Calculated properties

Zr2SnS2Se4 in P3m1 was studied in rVV10, where its E$_{form}$ equals -1.10 eV/atom.
Al$_3$PtIrMo$_3$ in P3 (P3 order with 58% unlike pairs) was studied in HSE06 (remark: doubtful: it includes the strain energy of another functional's geometry), where its E$_{form}$ equals -0.28 eV/atom.
Within rSCAN, ordered AlP$_{0.5}$Sb$_{0.5}$ in Ama2 (remark: doubtful: it includes the strain energy of another functional's geometry) is found to have an E$_{form}$ of -0.47 eV/atom.
potassium metathiosilicate in C2/m was studied in r²SCAN, where its E$_{form}$ equals -1.31 eV/atom.
GaNiPtTi in F-43m was studied in LAK, where its E$_{form}$ equals -0.67 eV/atom.
Within r2SCAN+rVV10, Ni$_9$Mn$_2$Hf in I4/mmm (I4/mmm order with 67% unlike pairs) (remark: doubtful: it includes the strain energy of another functional's geometry) is found to have an E$_{form}$ of -0.27 eV/atom.
Within PBE+U, Ti$_2$NiNaF$_{11}$ in C2/m is found to have an E$_{form}$ of -3.36 eV/atom.
Within WC, CrAlF6 in R-3 is found to have an E$_{form}$ of -3.05 eV/atom.